compound & space group & case & method & remark & result \\
\hline
diamond cubic Si & Fd-3m & Sb on Si's site next to Zn on Si's site, net spin 1 μB at charge 0 and 0 μB at charge -1 & HSE & such values missed their lab check & PL band width W(0 K) for electron capture by the 0 state 0.15 eV \\
baddeleyite (ZrO2) & - & zirconium-site vanadium, N↑ − N↓ equivalent to 2 μB at q = -1 and 3 μB at q = -2 & r²SCAN & the host also self-traps holes; such values missed their lab check & free-to-bound emission linewidth at 0 K (hole capture in charge state -2) 0.49 eV \\